DFT results

A Ga atom (bonded to 4 O; 3.70 Å from the defect) at an O vacancy holding two H (charge 0; as two H on metals; the missing O was bonded to 1 In, 1 Ga and 1 Zn; nearest metals Ga at 2.0 Å, Zn at 2.2 Å, In at 2.2 Å, Ga at 3.0 Å and Zn at 3.7 Å) in amorphous InGaZnO₄ with a low mass density of 4.75 g cm⁻³ was studied in r2SCAN (remark: such values missed their lab check; a learned potential made the glass), where its gallium-71 quadrupolar coupling C_Q equals -12.4 MHz and its asymmetry parameter of the nuclear quadrupole interaction equals 0.52.
gaseous V(SH)4⁺ (singlet, cation of: tetrakis(sulfanyl)vanadium) was studied in ωB97X-D3(BJ), where its center-to-ligand d_min(V–S) equals 2.123 Å, its longest V(center)–S(ligand) distance equals 2.152 Å, its narrowest S–V–S angle equals 104 degrees and its largest sulfur–vanadium–sulfur bond angle equals 118 degrees.
gaseous SnH2I2 (name: dihydridodiiodotin) was studied in ωB97M-V//ωB97X-D3(BJ), where its I-centred 5p character of the orbital holding the additional electron in the structurally relaxed anion equals 41 %, its Sn-centred 5p character of the orbital holding the additional electron in the structurally relaxed anion equals 31 %, its Sn-centred 5s character of the orbital holding the additional electron in the structurally relaxed anion equals 20 %, its H-centred 1s character of the orbital holding the additional electron in the structurally relaxed anion equals 4 % and its root-mean-square orbital radius r_rms of the excess electron (relaxed anion) equals 2.6 Å.
the O-site F dopant in amorphous InGaZnO (In/Ga/Zn = 1/2/1) (at an O site originally bonded to Ga at 1.83 Å, In at 2.06 Å, Zn at 2.19 Å, Fermi level at the conduction band minimum, against ½F2 and ½O2) was studied in DD-PBE0 (remark: a learned potential made the glass; not checked against measurements; one site in one model; may include the glass's own relaxation), where its ΔEf (charge +1) equals -0.80 eV.
the splitting of adsorbed cyclo[CH(SiH₂)CHCHCHCH] into surface-bound Cp and SiH₂ fragments on the IrSi(011) slab terminated by silicon (cell edges b < a < c) was studied in rev-vdW-DF2 (remark: the saddle is mainly another motion than the bond's breaking), where its Si-C separation at the saddle point for the dissociating bond equals 1.94 Å, its imaginary frequency of the transition state (magnitude, rigid slab) equals 76 cm-1, its net charge on the adsorbate at the saddle point (Bader partitioning) equals -0.27 e and its ZPE(TS) − ZPE(reactant state) equals 0.00 eV.
Within transition-state theory on rev-vdW-DF2//r2SCAN+rVV10, the reaction O-H* + MoF6 → O-MoF5* + HF (with that O pulled off the surface) on amorphous HfO₂ with 6.7×10¹⁴ OH/cm² (1.19 nm² cell, gas at 10 Pa) (remark: this method missed its lab check on sticking probabilities; a higher saddle may lie on the way; a lower path may exist; includes a rearrangement of the surface; one patch of a glass that a learned potential made; other bonds change too; with estimated vibrations) is found to have a log10 of the net rate per site in s⁻¹ at 150 °C, ignoring competing reactions of 2.6, a log10 of the net rate per site in s⁻¹ at 250 °C, ignoring competing reactions of 4.0, a log10 of the net rate per site in s⁻¹ at 350 °C, ignoring competing reactions of 4.2 and a log10 of the net rate per site in s⁻¹ at 450 °C, ignoring competing reactions of 4.1.
Si nitride Si-N bond cleavage by H₂PO₄⁻ (Si(NHSiH₃)₂F-NHSiH₃ cluster, aqueous phase) (3 further explicit waters, etchant at 1 mol/L, associative path) was studied in ωB97M-V/SMD//B3LYP-D4 (remark: this method missed its lab check), where its electronic energy of the reactant complex relative to the isolated reactants equals -34.1 kJ/mol, its TS1 electronic energy relative to the free reactants (Si-O bond forms) equals -33.8 kJ/mol, its ΔEel (separated reactants → INT1 adduct) equals -58.5 kJ/mol, its TS2 electronic energy (H transfer, vs. free reactants) equals -32.6 kJ/mol, its ΔEel(separated reactants → adduct IM2) equals -74.7 kJ/mol and its electronic energy of the silicon–nitrogen bond cleavage transition state (TS3) referenced to the infinitely separated reactants equals -55.7 kJ/mol.
the reaction Ti(N(CH3)2)2(NH2)Cl* → Ti(N(CH3)2)2Cl* + NH2* on N/Ti-terminated TiN(100) was studied in rev-vdW-DF2 (remark: this method puts whole depositions too far uphill), where its reaction energy at infinite separation of the adsorbed species equals 1.41 eV.